First-principles data

crystal  symmetry  theory  result  expt.
LaAl2Ge2  P-3m1, trigonal  r2SCAN meta-GGA  density 4.99 g/cm³; energy above competing phases -34 meV/atom; cohesive energy 4.32 eV/atom; states at Fermi level 0.35 per eV per atom  -
calcium bromide chloride  Pmn21, orthorhombic  r²SCAN+rVV10  density 2.90 g/cm³; energy above competing phases 12 meV/atom; cohesive energy 4.21 eV/atom  -
Rb2BiSe6  R-3  r²SCAN+rVV10  density 5.01 g/cm³; energy above competing phases 84 meV/atom; cohesive energy 2.87 eV/atom; states at Fermi level 0.24 per eV per atom  -
Ni3Ga2Si  P6/mmm, hexagonal  r2SCAN meta-GGA  density 7.05 g/cm³; energy above competing phases 124 meV/atom; cohesive energy 4.39 eV/atom; states at Fermi level 0.49 per eV per atom  -
RbPd4Ge3  P4/mmm  r2SCAN meta-GGA  density 7.21 g/cm³; cohesive energy 3.95 eV/atom; states at Fermi level 0.379 per eV per atom  -
BiGaO3  Cm  r2SCAN meta-GGA  density 8.33 g/cm³; energy above competing phases 28 meV/atom; cohesive energy 4.40 eV/atom  -
Ag3GeS3Cl  Cmc21, orthorhombic  r²SCAN+rVV10  density 4.96 g/cm³; cohesive energy 3.37 eV/atom  -
fluorite-type rhodium dihydride  -  r2SCAN meta-GGA  density 8.60 g/cm³; energy above competing phases 23 meV/atom; cohesive energy 3.36 eV/atom; states at Fermi level 0.24 per eV per atom  -
Nd3ZrSb5  P63/mcm, hexagonal  r²SCAN+rVV10  density 7.65 g/cm³; energy above competing phases 39 meV/atom; states at Fermi level 0.39 per eV per atom  -
SrAl2Se4  Cccm, orthorhombic  r2SCAN meta-GGA  density 4.00 g/cm³; energy above competing phases -80 meV/atom; cohesive energy 4.20 eV/atom  -
silver hexacyanoiridate  Cm, monoclinic  r2SCAN meta-GGA  density 3.31 g/cm³; energy above competing phases 354 meV/atom; cohesive energy 5.29 eV/atom  -
La2Ge2Br  I41/amd, tetragonal  r²SCAN+rVV10  density 5.83 g/cm³; energy above competing phases 44 meV/atom; cohesive energy 4.91 eV/atom; states at Fermi level 0.30 per eV per atom  -
RaAcPt2  R-3m, rhombohedral  r2SCAN meta-GGA  density 10.89 g/cm³; cohesive energy 5.07 eV/atom; states at Fermi level 0.455 per eV per atom  -
La4Bi3  I-43d  r2SCAN meta-GGA  density 8.05 g/cm³; energy above competing phases 23 meV/atom; cohesive energy 4.34 eV/atom; states at Fermi level 0.59 per eV per atom  -
LuAuSi  P-6m2, hexagonal  r2SCAN meta-GGA  density 11.66 g/cm³; energy above competing phases -23 meV/atom; cohesive energy 4.96 eV/atom; states at Fermi level 0.138 per eV per atom  -
Sn2Sb3Te2  R-3m  r2SCAN meta-GGA  density 6.64 g/cm³; energy above competing phases 151 meV/atom; cohesive energy 2.67 eV/atom; states at Fermi level 0.49 per eV per atom  -
Sr3As2O3Te3  R3m, rhombohedral  r²SCAN+rVV10  density 5.12 g/cm³; energy above competing phases -5 meV/atom; cohesive energy 4.39 eV/atom  -
SrPd3Ga2  P6/mmm, hexagonal  DFT (PBEsol)  density 8.38 g/cm³; states at Fermi level 0.18 per eV per atom  -
copper monosulfide  P-6m2, hexagonal  DFT (PBEsol)  density 4.86 g/cm³; states at Fermi level 0.27 per eV per atom  CuS (hexagonal, P63/mmc): density = 4.68 g/cm³ (293 K)
Cs3AsO4  I-42m  r2SCAN meta-GGA  density 4.57 g/cm³; energy above competing phases 67 meV/atom; cohesive energy 3.83 eV/atom  -
metaboric acid  Cc, monoclinic  r2SCAN meta-GGA  density 2.58 g/cm³  HBO2 (cubic, P-43n): density = 2.487 g/cm³ (single crystal)
titanium nitride fluoride  P4/nmm, tetragonal  r²SCAN+rVV10  density 3.99 g/cm³; energy above competing phases 171 meV/atom; cohesive energy 5.94 eV/atom; states at Fermi level 0.03 per eV per atom  -
calcium zirconium borate  R-3, rhombohedral  r²SCAN+rVV10  density 3.68 g/cm³; energy above competing phases 15 meV/atom; cohesive energy 7.00 eV/atom  -
Mg2SbI  P-3m1  r²SCAN+rVV10  density 4.15 g/cm³; energy above competing phases 39 meV/atom; cohesive energy 2.70 eV/atom  -